C12H8MoN2O4Zn (space group P21/m) / r²SCAN+rVV10 / computed Eg (direct) 2.90 eV
triclinic C₆H₁₄F₄N₂O₂Zr (space group P1̄) / HSE06 / computed Eg (direct) 6.15 eV / computed Eg (with SOC) 6.12 eV
LiAgMnCl4 (space group Imma) / HSE06 / computed Eg (direct) 4.57 eV
BaPd2Se4 (space group P21/m) / HSE06 / computed Eg (direct) 1.24 eV / computed Eg (with SOC) 1.09 eV
Na2UCl6 (space group P42/mnm) / HSE06 / computed Eg (direct) 3.20 eV
orthorhombic O2 Pd1 Rb2 (space group Immm) / HSE06 / computed Eg (direct) 3.24 eV / computed Eg (with SOC) 3.01 eV
monoclinic Br8 Cs2 Pu3 (space group C2/m) / HSE06 / computed Eg (direct) 0.44 eV
orthorhombic I1 Po1 Ra1 (space group Immm) / HSE06 / computed Eg (direct) 1.33 eV / computed Eg (with SOC) 0.51 eV / computed minimum direct band gap with spin-orbit coupling 0.94 eV